{"formula": "I-adsorbed Cu(110) (θ = 11.2 I/nm², initially adsorbate-free surface)", "case": "removal of one surface atom as CuI(g), 0.72 nm² surface cell", "xc": "r2SCAN+rVV10", "remark": "not checked against measurements; a rebuilt layer, which a real surface needn't reach; an upper bound", "removal energy (at the easiest site found, with any ligands taken from the surface) [eV]": 2.78}